Computed values

crystal, symmetry, case, method, result
Mo6C5, C2/m, "(110) surface, 4.4 Å film", PET-OMAD-S (machine-learned potential), surface energy 2.39 J/m²
ZrSi2N4, "Imma, No. 74", -, PET-OMAD-S (machine-learned potential), volume 10.1 Å³ per atom
Pd2PtCo3O6, C2/m, -, PBEsol, density of states within about 0.4 eV of the Fermi level 0.234 states/eV per atom
TiNaRbO3, "C2/c, No. 15", -, LDA+U, calculated band gap 3.86 eV